alpha-cristobalite SiO₂ (101) surface carrying 4.9 × 10¹⁴ single silanols/cm², band of the bend of OH bonded to Si (mixed with the Si-O stretch of OH bonded to Si; motion of the slab's own bonds; the lower in wavenumber of 2 such; one mode per cell) at the reacting site before the step O-SiMe3* + BCl3 → O-BCl2* + SiMe3Cl (earlier: SiMe3(NMe2) binds at O-H and loses NMe2 as HNMe2), computational cell 1.6 nm² in area by r²SCAN+rVV10 (remark: such values missed their lab check in r2SCAN+rVV10) -> ν̃_harm 885 1/cm